DFT results

## reaction cyclo[CH2CH2CHCHCH]* → CpH* + H* on N-terminated ε-TaN(10-11)
harmonic transition-state theory on optB88-vdW//rev-vdW-DF2 results
remark: the same calculation in rev-vdW-DF2 missed its lab check on barriers; the barrier may be too low, as DFT didn't follow the whole path
log10 of the forward rate constant in s⁻¹ at 200 °C: 5.6
log10 of the forward rate constant in s⁻¹ at 300 °C: 7.0
log10 of the forward rate constant in s⁻¹ at 400 °C: 8.0
base-10 logarithm of the per-site reverse rate constant in s⁻¹ at 300 °C and unit coverages: -0.3

## adsorbed aluminum cluster of 4 atoms on clean MgO(100), putative global minimum, unreacted with the surface
GGA-PBEsol results
remark: the same calculation in r2SCAN+rVV10 missed its lab check
binding energy per atom relative to isolated adatoms (positive = bound): 1.28 eV
energy to remove one atom from the cluster as an isolated adatom: 2.37 eV
excess energy per atom relative to the bulk metal: 1.12 eV
cluster binding energy per atom with respect to atoms in vacuum (> 0 if bound): 2.69 eV
ΔE of fission into supported clusters of size 2 and 2: 2.36 eV

## reduced-density amorphous InGaZnO<sub>4</sub> (ρ = 4.75 g cm⁻³), In atom (bonded to 6 O; 3.94 Å from the defect) at an O vacancy (charge 0; the missing O was bonded to 3 In; nearest metals In at 1.8 Å, In at 1.9 Å, In at 2.3 Å, Ga at 3.2 Å and Zn at 3.6 Å)
HSE06 on r2SCAN geometries results
remark: such values missed their lab check, which had only other elements; a learned potential made the glass
indium-115 quadrupolar coupling C_Q: 261 MHz

## ZrO2 (P42/nmc), Mn on Zr's site, with the pure elements as reservoirs
HSE results
remark: a hybrid suits this metal reservoir poorly; not checked against measurements
defect formation enthalpy with the Fermi energy at midgap: 5.65 eV
stable charge state q at midgap E<sub>F</sub>: -2 e
energy of formation for net charge +3 with the electron chemical potential at the VBM: 5.00 eV
energy of formation for net charge +2 with the electron chemical potential at the VBM: 5.15 eV
energy of formation for net charge +1 with the electron chemical potential at the VBM: 5.76 eV
energy of formation for net charge 0 with the electron chemical potential at the VBM: 6.68 eV

## adsorbate-free Ru (0001) facet, surface Ru atom (bonded to 9 Ru, and to 2 C of the adsorbate; 0.1 Å above the adsorbate-free surface's top heavy atom; one of 2 alike) beside intact adsorbed C2H2, areal coverage of 0.99 per square nanometer
r2SCAN+rVV10 results
lower end of the Ru–Ru bond-length range: 2.60 angstrom
maximum Ru–Ru bond length: 2.86 angstrom
min. Ru-C bond length (C in adsorbate): 2.14 angstrom
distance from Ru to its farthest bonded C neighbour in the adsorbate: 2.18 angstrom

## electron-impact fragmentation of RhClBr<sub>2</sub> gas into the cation RhClBr⁺ and the atomic anion Br⁻
ωB97M-V//ωB97X-D3(BJ) results
remark: not checked against measurements; a ground state's spin is unsure
0 K thermochemical limit for the reaction: 8.23 eV

## CH3N adsorbed on Al/Ni-terminated NiAl(110)
rev-vdW-DF2 results
smallest bond length between N of the adsorbate and Al of the surface: 1.90 angstrom
smallest bond length between N of the adsorbate and Ni of the surface: 1.99 angstrom
C–H bond distance in the adsorbate: 1.10 angstrom
C–N bond distance in the adsorbate: 1.47 angstrom

## a free-standing (111) film of 3 cation layers cut from cubic (Fm-3m) HfO2, bare, held to its symmetry
HSE06 on r2SCAN+rVV10 geometries results
remark: not checked against measurements; keeps its phase only while its symmetry is held
γ<sub>surf</sub> (mean of both faces): 0.99 J/m^2
excess energy over the monoclinic bulk crystal (space group P21/c): 688.9 meV per cation
abs(E<sub>vac</sub>(top face) − E<sub>vac</sub>(bottom face)): 0.00 eV

## amorphous Al<sub>2</sub>O<sub>3</sub> surface with an OH density of 7.2 nm⁻², reaction MoF6 → MoF5* + F* at a full inhibitor layer of bis(dimethylamino)dimethylsilane (bound by SiMe2(NMe2)2 + H* → SiC4H12N* + C2H7N; 1.8 per nm²), supercell area 1.11 nm², p<sub>gas</sub> = 10 Pa
transition-state theory on r2SCAN+rVV10 results
remark: not checked against measurements; from a constrained structure, not a true saddle; in the adsorbed product the ligand only bridges to the surface; one patch of a glass that a learned potential made; other bonds change too; the slab has a lower form; the top may be a constrained point on the way into the layer; with estimated vibrations
log10(r<sub>net</sub> / s⁻¹) per site at 250 °C, competing reactions neglected: 2.5
log10(r<sub>net</sub> / s⁻¹) per site at 400 °C, competing reactions neglected: 2.1
log10(r<sub>net</sub> / s⁻¹) per site at 550 °C, competing reactions neglected: 1.6

## stepwise complex formation reaction [Ni(H<sub>2</sub>O)<sub>6</sub>]²⁺ + Br⁻ ⇌ [NiBr(H<sub>2</sub>O)<sub>5</sub>]⁺ + H<sub>2</sub>O in aqueous medium
r2SCAN-D4/SMD//B3LYP-D4 with 12 explicit outer waters results
remark: the same calculation in ωB97M-V/SMD missed its lab check; the method's mean absolute error on like measurements is 1.9 log units
log₁₀ K<sub>bind</sub> (25 °C): -0.2

## a-In-Zn-O (cation ratio In:Zn = 1:1), O atom (bonded to 1 In and 3 Zn; 2.93 Å from the defect) at an O vacancy holding one H (charge -1; as H on metal; the missing O was bonded to 1 In and 3 Zn; nearest metals Zn at 1.8 Å, Zn at 2.1 Å, In at 2.2 Å, Zn at 2.4 Å and Zn at 3.3 Å)
LAK on r2SCAN geometries results
remark: such values missed their lab check; a learned potential made the glass; it may ionize in a larger cell; metals trap two of the electrons, and in HSE06 such forms are almost never as stable as charge +1
electric quadrupole coupling constant C_Q of the O-17 nucleus: 1.16 MHz

## polar orthorhombic (Pca2_1) Hf<sub>0.5</sub>Zr<sub>0.5</sub>O<sub>2</sub>, Si on 3.12% of cation sites, uncompensated O vacancies on 1.56% of O sites, zero stress, one Zr<sub>16</sub>Hf<sub>15</sub>SiO<sub>63</sub> special quasirandom structure (SQS)
r2SCAN+rVV10 results
effective coordination of Si atoms: 2.9
average bond length of Si: 1.778 angstrom
effective coordination of Hf atoms: 6.7
average bond length of Hf: 2.127 angstrom
effective coordination of Zr atoms: 6.7
average bond length of Zr: 2.144 angstrom